Computed values

With DFT-LDA, we obtain for GeIBr (space group C2/m, No. 12) a volume of 31 Å³ per atom.
Calculations on ZnPd6Ta (space group P4/mmm, No. 123) with r2SCAN meta-GGA yield a formation energy of -0.5 eV per atom.
Calculations on Ni2SrO6 (space group P-31m, No. 162) with r2SCAN meta-GGA yield a bulk modulus of 114 GPa.
With r2SCAN+D3(BJ), we obtain for MgSnO3 (space group P4mm) a formation energy of -2.0 eV per atom.